Simulation summary

Compound	Space group	System	experimental value	Method	Theoretical E_gap [eV]
Ga3AlP3As	#156	-	-	HSE06 hybrid DFT	1.8
zinc-blende Si0.5Ge0.5	-	+2.4% equibiaxial strain in (110)	Si0.5Ge0.5 (alloy, amorphous): optical gap 1.43 eV (film, hydrogenated a-Si,Ge:H, about 50 at.% Ge, magnetron sputtered, Tauc plot)	GW (G0W0 from PBEsol)	0.8
Ba4BiSb	#107	-	-	DFT (PBEsol)	0.0
InSc3O6	#8	+3.6% equibiaxial strain in (010)	-	DFT (PBEsol)	3.1